According to HSE06 hybrid DFT, Mn_i in diamond cubic silicon (Fd-3m) (charge 0, spin 3/2, about C3v symmetry, nucleus: Si with 4 Si at 2.34 to 2.40 Å and 1 Mn at 2.78 Å, 2.78 Å from the atom with the most spin, mean of 3 alike) (remark: the isotropic part lacks core polarization) has a Fermi-contact hyperfine coupling a for silicon-29 of -4.07 MHz and an axial component b of the ²⁹Si hyperfine tensor (A∥ = a + 2b) of 0.77 MHz.